DFT results

Compound & Space group & System & Method & Remark & Result \\
\hline
Ge1 Ta1 Te4 & - & Bi replacing Ge (Bi$_{\mathrm{Ge}}$) in a sheet, on 1 of 6 sublattice sites & BEEF-vdW & doubtful: the cells may differ in a second way, such as a distortion that only some of them made, so their differences needn't come from the stated change & E$_{vac}$ − E$_F$ 4.78 eV \\
Br2 Ca1 Cl1 In1 & Cmcm, orthorhombic & neutral vacant Cl site (Va$_{\mathrm{Cl}}$), 30-atom simulation cell & r2SCAN+rVV10 & - & net μ$_{spin}$ per cell 1 μB; largest atomic spin magnetic moment 0.151 μB \\
V3PdN & R-3m & S substituting for N, 1 in 7 & mBEEF & doubtful: it includes the strain energy of another functional's geometry & substitution energy E$_{sub}$ 3.37 eV \\
HfRh2Co & P4/mmm & neutral Hf-on-Co antisite, 32-atom cell, from the pure elements & r²SCAN & - & formation energy E$_f$ -1.02 eV \\
In1 Nb12 Sb3 & Pmmm, orthorhombic & neutral In-on-Nb antisite (In$_{\mathrm{Nb}}$) (site 5 of 5), 32-atom simulation cell, with respect to the elemental phases & HSE06 & doubtful: it includes the strain energy of another functional's geometry & formation energy E$_f$ 0.97 eV \\
Ca1 F1 O1 & C2/m, monoclinic & N replacing O (N$_{\mathrm{O}}$), 25% N doping & r2SCAN+D3(BJ) & - & calculated highest occupied to lowest unoccupied eigenvalue gap 1.099 eV \\
Bi2 N1 Ti6 & - & (0001) slab, thickness t ≈ 14 Å (ordered-cell indices), As substitution at the outermost Bi sites & PBEsol & - & D(E) averaged from about 0.2 eV below to about 0.2 eV above E$_F$ 1.246 states/eV per atom; spin polarisation near the Fermi level -2.01 %; largest atomic spin magnetic moment 0.426 μB \\
BaMg5Pt2 & Immm & (010) surface, 12.2 Å film & r2SCAN+SOC & - & D(E) averaged from about 0.2 eV below to about 0.2 eV above E$_F$ 0.524 states/eV per atom \\
CsNaHgF6 & P312 & neutral O interstitial, 27-atom cell, from the pure elements & HSE06 & doubtful: it includes the strain energy of another functional's geometry & formation energy E$_f$ -0.29 eV \\
Os2 Yb1 & P6$_3$/mmc, hexagonal & Sr replacing Yb (Sr$_{\mathrm{Yb}}$), on 1 of 12 sublattice sites & r²SCAN & - & substitution energy E$_{sub}$ 1.95 eV \\
Ca1 Ge1 Rh1 Si2 & I4mm, tetragonal & - & PBEsol & - & lowest zone-center optical phonon frequency (negative if imaginary) 115.4 cm^-1 \\
Cd3Zn3SSe5 & P3m1 & In substituting for Cd (site 3 of 3), 1 in 9 & r²SCAN & - & lattice parameter a 4.130 Å; unit-cell parameter c 20.64 Å; mean distance between the dopant and its 4 nearest neighbours 2.647 Å; per-atom volume change ΔV/V$_0$ 0.920 % \\